Within a learned potential (on structures that it relaxed and DFT didn't), wurtzite LiF (ion: Li, by: vacancy, directions: 1) is found to have a migration barrier for Li by vacancies along the easiest path, by a learned potential of 0.47 eV.

Within a learned potential (on structures that it relaxed and DFT didn't), Li4SiO4 (Cmcm) (ion: Li, by: vacancy, directions: 1) is found to have a migration barrier for Li by vacancies along the easiest path, by a learned potential of 0.28 eV.